When Ruddlesden-Popper-type Sr3Ti2O7 ((001) film at -3% biaxial strain, space group Ccce, the ideal Ruddlesden-Popper cell's axes a ≤ b) is calculated with LDA (remark: the same calculation in PBEsol on the r2SCAN+rVV10 structure missed its lab check), the ε∞,aa is 5.64, the ε^∞_bb is 5.64 and the c-axis electronic dielectric constant is 5.21.
We ran ωB97M-V//r2SCAN+rVV10 on AlMe3 adsorbed on amorphous Si3N4 with 4.3 F and 4.3 NH per nm² (molecularly adsorbed at 0.86 per nm²) (remark: not checked against measurements; one small patch, and a learned potential made the glass; counts from the monomer, though the vapour can be largely dimers; the surface is metastable, as it has a lower form) and found that its adsorption energy (negative if bound) is -1.08 eV.
We ran ωB97M-V/C-PCM//B3LYP-D4 on the aqueous cleavage of the Si-O bond of Si(OH)2-O in the ring Si(OH)2O(SiH2O)4 (a cluster model of SiO2) by OH⁻ (explicit solvation by 3 further H2O, 1 mol dm⁻³ etchant, by an associative mechanism) (remark: this method missed its lab check; the change with temperature is unreliable) and found that its log10 k (Eyring, per bond, k in s⁻¹, 80 °C, 1 M etchant) is 4.2.
When H loss from CH3NCH2* to give CH3NCH* and H* on the N-terminated (10-11) facet of epsilon-TaN is calculated with RPBE//rev-vdW-DF2, the activation energy from the adsorbed reactant is 0.62 eV and the TS energy vs. gas-phase reactant is -1.57 eV.
When AlN (wurtzite), Ga content 16.7% and Y content 16.7% of cation sites (stress-free, Al32Ga8Y8N48 SQS supercell, one configuration, monodomain) is calculated with r²SCAN (remark: not checked against measurements), the stiffness matrix element C11 is 306 GPa, the stiffness matrix element C12 is 136 GPa, the stiffness matrix element C13 is 113 GPa, the stiffness matrix element C33 is 293 GPa and the stiffness matrix element C44 is 91 GPa.
When randomly distributed substitutional Al on W sites in W in Im-3m (12.0 for every 100 atomic sites of the perfect crystal) is calculated with GGA-PBEsol, the typical Al–Al nearest-neighbor distance is 2.94 Å, the typical shortest Al–W distance for each Al atom is 2.71 Å and the typical W–W nearest-neighbor distance is 2.68 Å.
When an interstitial O2 molecule in amorphous In-Ga-Zn oxide (In:Ga:Zn = 3:1:1) (adjacent to a void, where the charge 0 state is a triplet O2 molecule with no metal bound to either O, Fermi energy at the conduction band edge, relative to gaseous O2) is calculated with r²SCAN (remark: a learned potential made the glass; not checked against measurements, and a related check on crystals missed; without dispersion; one site in one model; in a larger cell the conduction band may take its electrons; includes a lasting rearrangement of the glass), the formation energy at charge -1 is 0.26 eV.
When the gas-phase ion-pair formation e⁻ + GaEtCl → GaCl⁻ + C2H5⁺ + e⁻ is calculated with r2SCAN-D4//ωB97X-D3(BJ) (remark: not checked against measurements), the thermochemical threshold Eth(0 K) is 8.65 eV.
We ran HSE06 on r2SCAN geometries on a Zn atom (bonded to 3 O at 1.84 to 2.03 Å) in non-crystalline In–Ga–Zn oxide with [In]:[Ga]:[Zn] = 1:1:2 (defect-free quenched configuration #1) (remark: such values missed their lab check; a learned potential made the glass; the sign means little, as η is near 1) and found that its ⁶⁷Zn quadrupolar coupling constant C_Q is -49.7 MHz.
When one impact of a neutral 25 eV H atom on uncovered (-111) face of HfO2 in the monoclinic phase (normally incident, aimed 0.80 Å from O at depth 1.2 Å and 1.59 Å from Hf at depth 1.2 Å, substrate temperature 0 K, depths relative to the highest substrate atom, negative above it) is calculated with r2SCAN molecular dynamics (remark: one trajectory, not a mean), the substrate kinetic energy Ek at 31.6 fs is 0.31 eV and the substrate kinetic energy Ek at 71.7 fs is 0.66 eV.
We ran LDA on w-GaN:Sc with Sc at 41.7% of cation sites, located in every other (0001) cation plane (fully relaxed Ga28Sc20N48 supercell) and found that its a is 3.294 Å and its unit-cell parameter c is 5.186 Å.
We ran HSE on V_O near the a-HfO2/a-InGaZn4O7 interface (0.9 Å into the amorphous InGaZn4O7 from interface 2, total charge +2, reaction: H in the O vacancy + H on a nearby anion → the vacancy + H2) (remark: one path at one site in one model; the H2 is bound to the site; an end point may not be fully relaxed; more than one step, with one saddle converged; the path dips below its start; not checked against measurements) and found that its activation barrier in the forward direction is 2.27 eV.
We ran r2SCAN+rVV10//rev-vdW-DF2 on CCHC(ads) → CHC(ads) + C(ads) on Ru(0001) (remark: not checked against measurements) and found that its reaction energy at infinite separation of the adsorbed species is -0.47 eV.
We ran r2SCAN + Landauer transport on the Σ37 (743)[-111] symmetric tilt grain boundary in bcc Nb (remark: this method missed its lab check; may depend on the cell's size) and found that its specific resistance (resistance × area) is 0.552 fΩ m², its mean reflection coefficient for electrons is 51.0 % and its G/A (Landauer) is 0.9229 ×10¹⁵ S/m².
When the etch reaction MgCl2(s) + 2 NH3(g) → MgCl2(NH3)2(g) of bulk solid phase of MgCl2 in R-3m is calculated with rev-vdW-DF2//r2SCAN+rVV10 (remark: only r2SCAN+rVV10 has a lab check's verdict), the overall reaction energy, normalized per atom removed is 0.20 eV.
When O_{P} in ordered InAs0.25P0.75 in P-43m (ordered alloy) is calculated with r2SCAN+rVV10, the Q_Bader(O), q = +1 is -1.25 e, the Q_Bader(O), q = 0 is -1.27 e and the Q_Bader(O), q = -1 is -1.27 e.